Simulation summary

According to rev-vdW-DF2, Co(CO)₄* → Co(CO)₃* + CO* on Cl-precovered, Si-terminated CoSi₂(111) (8.1 Cl/nm²) (A = 1.12 nm²) (remark: the surface itself rearranges) has a dTS(Co-C), breaking bond of 2.84 Å, a magnitude of the TS imaginary frequency with the slab atoms held fixed of 91 1/cm, a net Bader charge of the adsorbate at the transition state of 0.37 e and a zero-point vibrational energy correction to the forward reaction barrier of -0.06 eV.